DFT results

At the r2SCAN+rVV10 shifted to the HSE06 gap level, C$_{9}$H$_{6}$FNO$_{3}$S (No. 2) shows a n$_{∞}$ of 1.80, a high-frequency dielectric constant ε$_{∞}$ of 3.22, a real refractive index (589 nm) of 1.85, a Δn(λ → ∞) of 0.436, a double refraction for 589 nm light of 0.503 and a constringence of 20.